Computed values

thermal ALD of Mo on Mo(111) from Mo((CH3)3CN)2(N(CH3)2)2, then H2O, doses: 10 Pa for 2 s then 100 Pa for 10 s, with 5 s purges
functional: a mean-field microkinetic model on r2SCAN+rVV10//rev-vdW-DF2 (worse than guessing on published processes)
remark: this model missed its lab check; the model has no sink for the precursor's carbon, so any that stays limits growth; saturation is unsure, as dense layers rebuild the surface; self-limited growth, with solid MoO2 favoured
net growth per cycle of molybdenum at a deposition temperature of 400 °C: 0.62 atoms/nm²